When a (112)-oriented HfNi2Si2 surface [I4/mmm] (nonmagnetic calculation) is calculated with r²SCAN, the E_vac − EF is 4.69 eV.
We ran r²SCAN on a (3-1-21)-oriented Er3Pt2 surface [R-3] and found that its E_vac − EF is 3.38 eV.
We ran GGA-PBE on a (001)-oriented LaY surface [P4/nmm] and found that its E_vac − EF is 2.68 eV.
We ran r²SCAN on a (100)-oriented CaBe2Ge2-type BaPt2As2 surface and found that its E_vac − EF is 3.65 eV.
When the (10-10) surface of BeWN2 [P63mc] is calculated with r²SCAN, the E_vac − EF is 4.14 eV.
When a (10-10)-oriented Th7Pt3 surface [P63mc] is calculated with r2SCAN+rVV10, the E_vac − EF is 3.03 eV.
When a (111)-oriented C15 Laves phase BaPd2 surface [Fd-3m] is calculated with r2SCAN+rVV10, the E_vac − EF is 2.32 eV.
When a (110)-oriented B2 NbRu surface [Pm-3m] is calculated with r²SCAN, the E_vac − EF is 4.27 eV.
We ran r²SCAN on a (101)-oriented cobalt distannide surface [I4/mcm] (nonmagnetic calculation) and found that its E_vac − EF is 4.36 eV.
When a (101)-oriented PdCd surface [P4/mmm] is calculated with r²SCAN, the E_vac − EF is 4.47 eV.
We ran GGA-PBE on the (010) surface of CuZn3Te4 [Pmn21] and found that its E_vac − EF is 5.43 eV.
We ran r²SCAN on a (001)-oriented LaHfTa5Mo3 surface [P4/nmm] and found that its E_vac − EF is 2.97 eV.
We ran r²SCAN on a (11-22)-oriented CaAuSi surface [P-6m2] and found that its E_vac − EF is 3.10 eV.
When a (001)-oriented BaRh2Sb2 surface [I4/mmm] is calculated with r2SCAN+rVV10, the E_vac − EF is 1.64 eV.
When the (100) surface of LaPt2Si2 [P4/nmm] is calculated with r²SCAN, the E_vac − EF is 3.98 eV.
When a (001)-oriented LaMg2Pd surface [Cmcm] is calculated with r2SCAN+rVV10, the E_vac − EF is 3.36 eV.